* trigonal Ag8Al7WO16 (space group P-3m1, no. 164): r2SCANh (remark: the magnetic order is undecided) maximum local magnetic moment 1.29 Bohr magnetons, volume magnetization μ_0M 0.10 T, ferromagnetic stabilization energy relative to the lowest competing magnetic order 5 meV per magnetic atom